Computed values

Compound  System  Method  Remark  Result
Ge(110):Cl  neutral Bi atom on Ge's site, 1.36 nm² cell  rev-vdW-DF2//r²SCAN+rVV10  r2SCAN+rVV10 missed its lab check; includes the strain of a crowded layer  segregation energy from the sixth atomic layer to the top atomic layer, negative if favourable -0.80 eV; E_seg (layer 6 → layer 2), negative if favorable -0.60 eV; energy change on moving the atom from the sixth layer to the third layer -0.19 eV; ΔE_seg (L6 → L4), <0 favourable -0.12 eV; segregation energy from the sixth atomic layer to the top atomic layer, with that site's Cl released to the gas as ½ Cl2 (negative if favourable) -0.58 eV
clean AlN(10-10) surface  neutral As atom on N's site, 1.23 nm² cell  HSE06-D3(BJ)//r²SCAN+rVV10  r2SCAN+rVV10 missed its lab check  segregation energy from the sixth atomic layer to the top atomic layer, negative if favourable -3.81 eV; E_seg (layer 6 → layer 2), negative if favorable -1.30 eV; ΔE_seg (L6 → L4), <0 favourable -0.10 eV